At the rSCAN level, GaBAl₂N₂P₂ [Pm, No. 6] (remark: doubtful: it includes the strain energy of another functional's geometry) shows an energy of mixing ΔE_mix (reference states: GaAlNP and BAlNP, both in space group Pmc21) of 41.94 meV atom⁻¹.